When a sheet of Sc2Ge2Se5 (-1% biaxial strain in its plane) is calculated with DFT-PBE (remark: doubtful), the hole mass (harmonic mean over directions) is 0.473 m_e.
We ran DFT-PBEsol on TiO2 (P3221) (under biaxial strain of +1.5% in the (0001) plane) (remark: doubtful) and found that its hole mass (harmonic mean over directions) is 1.541 m_e. In experiments on unstrained TiO2 (anatase, I41/amd), the hole mass is 0.8 m_e.
We ran DFT-PBE on Li4NH (I41/a) (under biaxial strain of +2% in the (100) plane) and found that its hole mass (harmonic mean over directions) is 2.364 m_e.
When zinc-blende AlN (+2% biaxial strain parallel to (111), zero out-of-plane strain) is calculated with DFT-PBE, the hole mass (harmonic mean over directions) is 0.627 m_e, the energy relative to the unstrained cell is 12.71 meV/atom and the mean in-plane stress, positive in tension is 9.213 GPa.